Calculated properties

Th2Fe2In in Cmmm by r²SCAN => nearest neighbours (Fe–Fe) 2.43 Å, nearest neighbours (Fe–In) 2.93 Å, nearest neighbours (Th–Fe) 2.98 Å
Rh2Zn2Ge in P4/mbm by r²SCAN => nearest neighbours (Rh–Ge) 2.36 Å, nearest neighbours (Zn–Zn) 2.60 Å
tetragonal Ca5MgZn4 in P4/mmm, No. 123 by r²SCAN => nearest neighbours (Ca–Zn) 3.14 Å, nearest neighbours (Ca–Mg) 3.46 Å
hexagonal Au3Mg3Sr in P6_3/m, No. 176 by r²SCAN => nearest neighbours (Mg–Au) 2.71 Å, nearest neighbours (Sr–Au) 3.11 Å
tetragonal PdRh4Sb3Sr2 in P-4m2, No. 115 by r²SCAN => nearest neighbours (Rh–Sb) 2.57 Å, nearest neighbours (Rh–Pd) 2.63 Å, nearest neighbours (Sr–Rh) 3.34 Å
tetragonal Os3Si5Tb2 in P4/mnc, No. 128 by r²SCAN => nearest neighbours (Os–Si) 2.40 Å, nearest neighbours (Tb–Si) 2.81 Å
monoclinic Ag2Br8Sn3 in C2/m, No. 12 by r2SCAN+rVV10 => nearest neighbours (Ag–Br) 2.64 Å, nearest neighbours (Sn–Br) 2.92 Å
LiTl2SbO6 in R3 by r²SCAN => nearest neighbours (Sb–O) 1.98 Å, nearest neighbours (Li–O) 2.07 Å, nearest neighbours (Tl–O) 2.18 Å